- amorphous HfO2 with 6.7 OH per nm², C atom (in C5HF6O2; bonded to H and 2 C) of reacted hexafluoroacetylacetone (enol) (split into C5HF6O2 (on Hf) and H (on O)), coverage 0.84 per nm²: HSE06 ΔSCF on r2SCAN+rVV10 geometries (remark: not checked against measurements; one small patch, and a learned potential made the glass; other products may be lower) core-level C 1s binding-energy shift (relative to C bonded to H and 2 C in gaseous Hhfac) -2.44 eV
- Mo(110), with half a layer of O in threefold hollows (2×1), C atom (bonded to 2 C and N) of intact adsorbed aniline, coverage 0.89 per nm²: RPBE ΔSCF on r2SCAN+rVV10 geometries (remark: not checked against measurements) core-level C 1s binding-energy shift (relative to C bonded to N and 2 C in gaseous aniline, after adding the adsorbate-free surface's work function) -0.76 eV
- amorphous SiO2 after drying, with 1.4 free OH/nm² and exposed, strained Si centers, C atom (in C6H15O3Si; bonded to 3 H and C; one of 3 alike) of reacted Si(OEt)4 (split into C6H15O3Si (on O) and C2H5O (on Si)), areal coverage of 0.69 per square nanometer: r2SCAN ΔSCF on r2SCAN+rVV10 geometries (remark: not checked against measurements; one small patch, and a learned potential made the glass; the surface is metastable, as it has a lower form; other products may be lower) core-level C 1s binding-energy shift (relative to C bonded to 3 H and C in gaseous Si(OEt)4) 0.23 eV, initial-state part of the C 1s shift (relative to C bonded to 3 H and C in gaseous Si(OEt)4) 0.81 eV, final-state (screening) part of the C 1s shift (relative to C bonded to 3 H and C in gaseous Si(OEt)4) -0.58 eV
- Ru(0001)-(2×2) with 0.25 ML of O in hcp sites, C atom (bonded to 2 H, C and Al; one of 3 alike) of intact adsorbed AlEt3, areal coverage of 0.99 per square nanometer: RPBE ΔSCF on r2SCAN+rVV10 geometries (remark: not checked against measurements) core-level C 1s binding-energy shift (relative to C bonded to 2 H, C and Al in gaseous AlEt3, after adding the adsorbate-free surface's work function) -1.38 eV
- H/Si(100)-(2×1) (1 ML, one H per dimer atom), C atom (in C2H6In; bonded to 3 H and In; one of 2 alike) of the adsorbed product of the step Si-H* + InMe3 → Si-InMe2* + CH4, areal coverage of 0.85 per square nanometer: r2SCAN ΔSCF on r2SCAN+rVV10 geometries (remark: not checked against measurements; the product may have lower forms) core-level C 1s binding-energy shift (relative to C bonded to 3 H and In in gaseous InMe3) -0.94 eV, initial-state part of the C 1s shift (relative to C bonded to 3 H and In in gaseous InMe3) 0.50 eV, final-state (screening) part of the C 1s shift (relative to C bonded to 3 H and In in gaseous InMe3) -1.44 eV